Calculated properties

1. a-Si$_{3}$N$_{4}$ surface bearing 4.3 NH$_{2}$ groups and 4.3 NH groups per nm², reaction N-H* + HfCpCl3 → N-Hf(C5H5)Cl2* + HCl (HfCpCl3 = trichloro(cyclopentadienyl)hafnium), 1.16 nm² supercell, gas pressure 10 Pa: transition-state theory on rev-vdW-DF2//r2SCAN+rVV10 (remark: this method missed its lab check on sticking probabilities; its edge-sharing tetrahedra may be unusually reactive; one patch of a glass that a learned potential made; the adsorbed by-product has given its proton to another atom; the slab has a lower form) log10 of the rate constant of the reverse reaction in s⁻¹ at 250 °C 11.4
2. amorphous In-Ga oxide (In:Ga = 1:1), O atom (bonded to 3 In and 1 Ga; 2.85 Å from the defect) at an O vacancy holding two H (charge +2; as one H on metal and a hydroxyl; the missing O was bonded to 1 In and 2 Ga; nearest metals Ga at 1.6 Å, In at 2.1 Å, Ga at 2.7 Å, Ga at 3.0 Å and In at 3.2 Å): HSE06 on r2SCAN geometries (remark: such values missed their lab check; a learned potential made the glass; the sign means little, as η is near 1) ¹⁷O quadrupole coupling constant (C_Q) 2.73 MHz
3. Hf$_{0.5}$Zr$_{0.5}$O$_{2}$ (orthorhombic, (100) orientation) on SiO$_{2}$ (amorphous), Hf atom (bonded to 7 O at 1.94 to 2.53 Å and 1 H at 2.01 Å; bonded to the added H; 1.5 Å into the orthorhombic Hf0.5Zr0.5O2 from the interface) at interstitial H (charge -1; 3.4 Å into the orthorhombic Hf0.5Zr0.5O2 from the interface) in a stack: HSE06 ΔSCF (remark: atoms' shifts narrowly missed their lab check; one small model of the interface; the alloy is an ordered stand-in; the frozen core made Hf's shifts 21% too large in test molecules) ΔE$_{B}$(Hf 4f) relative to the same atom in the defect-free system -0.50 eV
4. isolated system of one neutral copper atom and one neutral molybdenum atom, lowest state found, positive when the dipole vector (− to +) points toward Mo: scalar-relativistic r2SCAN dipole moment function μ(R) at R = 0.3 Å -0.28 D, dipole moment function μ(R) at R = 0.35 Å -0.20 D, dipole moment function μ(R) at R = 0.4 Å 0.78 D, dipole moment function μ(R) at R = 0.45 Å 0.95 D, dipole moment function μ(R) at R = 0.5 Å 1.34 D, dipole moment function μ(R) at R = 0.6 Å 3.62 D